DFT results

| compound | system | method | remark | result |
|---|---|---|---|---|
| gas-phase dissociative ionization e⁻ + AlMe2(NiPr2) → AlMe2⁺ + NiPr2 + 2 e⁻ | - | B2GP-PLYP-D3(BJ)//ωB97X-D3(BJ) | not checked against measurements | thermochemical onset at 0 K 10.10 eV |
| bare Cu(111) versus methylated amorphous SiO$_2$ (a model of SiOCH), with 2.8 Si-CH$_3$ and 1.4 OH per nm² | initial uptake of tricarbonyl(2,3-dimethylbutadiene)ruthenium after the inhibitor acetic acid (100 Pa; a full layer wherever it stays), precursor pressure of 10 Pa | transition-state theory on optB88-vdW//r2SCAN+rVV10 (no better than guessing on published processes) | r2SCAN+rVV10 missed its lab check on sticking probabilities; first steps on ideal surfaces, not a film's selectivity; one patch of a glass that a learned potential made; the slab may have a lower form; this approach missed its lab check on selectivity; uptake on Cu(111) is rough; uptake on SiOCH may be too high | log10 of the uptake selectivity for Cu(111) over SiOCH (ratio of rates) at 150 °C -8.1; log10 of the uptake selectivity for Cu(111) over SiOCH (ratio of rates) at 250 °C -6.9; log10 of the uptake selectivity for Cu(111) over SiOCH (ratio of rates) at 350 °C -6.1 |
| (La, Ta) co-doped monoclinic ZrO$_2$ (P21/c) with 12.5% La and 12.5% Ta on the cation sites | fully relaxed, single Zr$_{24}$La$_4$Ta$_4$O$_{64}$ SQS | PBEsol | not checked against measurements | pseudocubic short-axis length 5.174 Å; second-longest pseudocubic lattice parameter 5.278 Å; long-axis lattice parameter of the pseudocubic cell 5.315 Å |
| SiH$_3$⁻ + Bi DEA channel of gaseous Bi(SiH$_3$) | - | CCSD(T)//ωB97X-D3(BJ) | not checked against measurements | thermochemical onset at 0 K 0.47 eV |
| tetragonal (P42/nmc) Hf0.5Zr0.5O2 with Y on 6.25% of the cation sites, Ge on 3.12% of the cation sites and compensating vacancies on 1.56% of the O sites | stress-free, one quasi-random Zr15Hf14Y2GeO63 cell | r2SCAN+rVV10 | - | mean BEC of Y 3.99 e; mean BEC of Hf 5.29 e; mean BEC of Zr 5.34 e; mean BEC of Ge 3.83 e; mean BEC of O -2.63 e |
| zero-bias junction of FE Hf$_{0.5}$Zr$_{0.5}$O$_2$(001) (Pca2_1) with Zr-terminated ZrN(111) on both sides | thickness: 8 cation planes, alloy: ordered, electrodes: ZrN (B1) strained to the film, model: abrupt single-domain, P reference: cubic fluorite | LDA on r2SCAN+rVV10 geometries | the same calculation in r2SCAN+rVV10 missed its lab check; the electrode is strained by up to 6.7%; a band edge is near the Fermi level in r2SCAN+rVV10, so carriers may spill into the film; includes any change in the interface's bonding | switching-induced shift of the electron injection barrier (P away from minus toward the electrode) 0.50 eV |
| amorphous In-Ga-Zn oxide (In:Ga:Zn = 5:1:3) | O atom (neighbours In at 2.04 Å (which has 5 O), In at 2.04 Å (5 O), In at 2.13 Å (6 O); 2.35 Å from the defect) at an O vacancy (charge +2; the missing O was bonded to 3 In and 1 Zn; nearest metals In at 2.3 Å, In at 2.7 Å, Zn at 2.7 Å, In at 2.8 Å and In at 3.4 Å) | HSE06 on r2SCAN geometries | such values missed their lab check; a learned potential made the glass; includes a lasting rearrangement of the glass | ¹⁷O quadrupole coupling C_Q (eQV_zz/h) 5.95 MHz; electric-field-gradient (EFG) asymmetry η 0.16 |
| HNMe2 adsorbed on hydroxylated anatase TiO2(001), with 4.7 terminal OH per nm² | associative (non-dissociative) adsorption at 0.78 nm⁻² | rev-vdW-DF2//r2SCAN+rVV10 | not checked against measurements; the real surface's reconstruction is left out; at best metastable, as a reacted form is lower in r2SCAN+rVV10 | E$_{ad}$ (negative values indicate attraction to the surface) -1.01 eV |
| PF$_3$ on the (111) surface of iridium precovered with 5.0 phosphorus atoms per nm² | supercell area of 1.61 nm² | rev-vdW-DF2 | this method missed its lab check on clean surfaces; the surface itself rearranges; the layer rearranges into a higher form than its reference, and a lower one may exist | adsorption energy, with more negative values meaning stronger binding -1.40 eV |
| amorphous 5:1:6 indium-gallium-zinc oxide | O atom (neighbours In at 2.09 Å (which has 6 O), In at 2.14 Å (4 O), In at 2.19 Å (6 O), In at 2.38 Å (6 O); 3.1 Å from the defect) at an O vacancy (charge +1; the missing O was bonded to 4 In; nearest metals In at 1.7 Å, In at 2.2 Å, In at 2.3 Å, In at 2.4 Å and Zn at 3.7 Å) | HSE06 on r2SCAN geometries | not checked against measurements; a learned potential made the glass; it may ionize in a larger cell; this form is never the stable one in HSE06 | A$_{iso}$(¹⁷O) -54.6 MHz; smallest-magnitude ¹⁷O A-tensor principal component -47.3 MHz; intermediate-magnitude ¹⁷O A-tensor principal component -47.7 MHz; ¹⁷O hyperfine principal value (largest in magnitude) -68.7 MHz |
| a free-standing (011) film of 8 cation layers cut from polar orthorhombic (Pmn21) HfO2 | indexed on a 3.4 × 5.1 × 3.8 Å cell, bare, faces named by its polarization as cut | r2SCAN on r2SCAN+rVV10 geometries | not checked against measurements; the film left that phase as it relaxed, and what it became depends on the search; the phase may yet survive in DFT; a lower form may have been missed | slab energy in excess of the bulk crystal divided by the total area of both surfaces 0.691 J m-2; E − E(bulk monoclinic P21/c) 242.2 meV per cation; vacuum level (VL) offset of the +P face with respect to the −P face 0.00 eV |
| hydroxylated monoclinic ZrO$_2$($\bar{1}$11) with 4.5 bridging OH nm⁻² | reaction O-H* + Hf(NMe2)4 → O-Hf(NMe2)3* + HNMe2 (Hf(NMe2)4 = tetrakis(dimethylamido)hafnium) at a full inhibitor layer of butanethiol (bound by BuSH + OH* → C4H9S* + H2O; 3.0 per nm²), less one molecule per cell,, surface cell area 1.33 nm² | optB88-vdW//r2SCAN+rVV10 | not checked against measurements; the separated products may be too high | overall energy change of reaction from isolated reactants to isolated products -0.92 eV |